Compound, Space group, Case, Method, Remark, Result
MgCdCl4 (magnesium cadmium chloride), -, "free-standing 2D crystal, in-plane uniaxial ε = +4%, ⊥ shortest lattice translation, other dimensions kept constant", r²SCAN, -, ionization potential (IP) 8.25 eV
Fe2Pt3Pd3 intermetallic, P4mm, -, GGA-PBEsol, -, net magnetization 1.05 μB/atom
TiSi4C5, R3m, -, PET-OMat-S (machine-learned potential), -, V/N 11.1 Å3/atom
L10 NiCu, -, uniaxial [110] strain of +1%, LDA, -, V/N 10.5 Å3/atom
GaAl3O6, Cm, -, LDA, doubtful: it includes the strain energy of another functional's geometry, E_f -2.92 eV atom⁻¹
InAl5P3As3, Cm, -, LDA, -, calculated band-gap energy 1.10 eV
rhombohedral LAO, -, +3% biaxial strain parallel to (11-20), LDA, -, average electron effective mass 0.56 m_e
FeCoSn2, P6/mmm, -, r²SCAN, -, net magnetization 0.51 μB/atom